With r2SCAN+rVV10, we obtain for a surface Hf atom (bonded to 6 O, and to F of the adsorbate; 3.3 Å below the adsorbate-free surface's top heavy atom) beside intact adsorbed SiMe3F on amorphous HfO<sub>2</sub> with a surface OH density of 6.7 nm⁻² (adsorption density 0.84 nm⁻²) (remark: one small patch, and a learned potential made the glass) a shortest bond length Hf-O of 1.98 Å, a longest bond length Hf-O of 2.25 Å and a bond length Hf-F (to the adsorbate) of 2.36 Å.